Q: What does DFT (r2SCAN) give for TaNb11Si11B in Cm?
A: The density is 7.02 g/cm³, the energy above competing phases is 77 meV/atom, the cohesive energy is 6.26 eV/atom and the states at Fermi level is 0.48 per eV per atom.